Relaxed structures from a DFT study of gaseous BMe3(NHMe2); name: (dimethylamine)trimethylboron

They can include metastable forms and fragments. An ion may have rearranged or come apart. Learned potentials proposed many of the starting structures.

The neutral form of BMe3(NHMe2) (1 B, 5 C, 16 H and 1 N atoms, singlet), relaxed in ωB97X-D3(BJ):
23
pbc="F F F"
B 0.442 -0.006 -0.578
C 0.087 1.188 -1.625
H 0.765 1.114 -2.492
H 0.24 2.204 -1.209
H -0.937 1.153 -2.038
C -0.052 -1.467 -1.077
H -1.124 -1.524 -1.338
H 0.162 -2.289 -0.37
H 0.495 -1.718 -2.002
C 2.011 0.033 -0.148
H 2.305 0.966 0.373
H 2.631 -0.008 -1.06
H 2.342 -0.812 0.481
C -0.142 -0.522 1.977
N -0.414 0.386 0.846
C -1.868 0.545 0.648
H 0.937 -0.57 2.155
H -0.502 -1.525 1.715
H -0.656 -0.178 2.888
H -0.03 1.299 1.081
H -2.05 1.289 -0.135
H -2.358 0.859 1.583
H -2.285 -0.417 0.325

The cation of BMe3(NHMe2) (1 B, 5 C, 16 H and 1 N atoms, charge +1, doublet), relaxed in ωB97X-D3(BJ):
23
pbc="F F F"
B 0.458 -0.186 -0.366
C 0.17 1.361 -1.798
H 0.876 1.015 -2.557
H 0.477 2.226 -1.202
H -0.892 1.246 -2.033
C -0.155 -1.39 -1.169
H -1.193 -1.271 -1.512
H -0.137 -2.279 -0.509
H 0.467 -1.644 -2.04
C 2.005 0.026 -0.149
H 2.29 0.946 0.387
H 2.567 -0.009 -1.093
H 2.379 -0.829 0.445
C -0.088 -0.462 2.079
N -0.418 0.349 0.859
C -1.895 0.389 0.658
H 0.979 -0.363 2.308
H -0.331 -1.513 1.877
H -0.687 -0.101 2.926
H -0.104 1.3 1.057
H -2.134 0.982 -0.232
H -2.371 0.841 1.539
H -2.263 -0.635 0.528

The neutral form of BMe2(NHMe2) (1 B, 4 C, 13 H and 1 N atoms, doublet), relaxed in ωB97X-D3(BJ):
19
pbc="F F F"
B -0.46 0.616 0.613
C -1.119 -0.624 1.377
H -1.604 -1.358 0.698
H -1.925 -0.254 2.032
H -0.436 -1.196 2.029
C -1.389 1.608 -0.233
H -2.088 2.137 0.435
H -0.834 2.394 -0.779
H -2.028 1.091 -0.983
C 0.449 -0.661 -1.473
N 0.827 0.168 -0.303
C 1.907 -0.471 0.476
H 0.018 -1.602 -1.106
H -0.31 -0.128 -2.059
H 1.325 -0.88 -2.105
H 1.181 1.055 -0.653
H 2.151 0.177 1.327
H 2.795 -0.641 -0.153
H 1.541 -1.432 0.859

The cation of BMe2(NHMe2) (1 B, 4 C, 13 H and 1 N atoms, charge +1, singlet), relaxed in ωB97X-D3(BJ):
19
pbc="F F F"
B -0.598 0.41 0.333
C -1.189 -0.682 1.255
H -0.703 -1.666 1.268
H -2.253 -0.82 0.989
H -1.219 -0.29 2.288
C -1.099 1.865 0.157
H -1.982 2.102 0.766
H -0.299 2.582 0.42
H -1.345 2.07 -0.901
C 0.309 -1.038 -1.526
N 0.648 0.041 -0.543
C 1.824 -0.322 0.311
H 0.061 -1.953 -0.975
H -0.553 -0.72 -2.128
H 1.173 -1.217 -2.179
H 0.91 0.868 -1.082
H 2.031 0.5 1.009
H 2.698 -0.494 -0.332
H 1.587 -1.234 0.871

The anion of BMe2(NHMe2) (1 B, 4 C, 13 H and 1 N atoms, charge -1, singlet), relaxed in ωB97X-D3(BJ):
19
pbc="F F F"
B 1.052 0.956 0.604
C 1.826 2.311 0.983
H 2.054 2.767 -0.007
H 2.809 2.147 1.486
H 1.259 3.065 1.552
C 2.144 -0.15 0.192
H 2.53 -0.517 1.171
H 1.781 -1.036 -0.354
H 3.025 0.267 -0.354
C -2.575 -0.114 -0.945
N -1.872 -0.737 0.157
C -1.273 -1.998 -0.228
H -1.948 0.011 -1.858
H -2.918 0.889 -0.644
H -3.464 -0.71 -1.23
H -1.104 -0.098 0.451
H -0.638 -1.928 -1.141
H -0.633 -2.367 0.59
H -2.053 -2.759 -0.424
